First-principles data

Calculations on F diffusion along the Σ7 (21-30)[0001] symmetric tilt grain boundary in hcp Ru with PBEsol (remark: the same calculation in r2SCAN missed its lab check) yield a vacancy-mediated migration barrier of substitutional F on Ru sites along [0001], as an F–vacancy pair of 2.25 eV, a vacancy-mediated migration barrier of substitutional F on Ru sites along [4$\bar{5}$10], as an F–vacancy pair of 3.44 eV, an energy barrier for interstitial fluorine migration parallel to [0001] of 0.71 eV and an energy barrier for interstitial fluorine migration parallel to [4$\bar{5}$10] of 2.98 eV.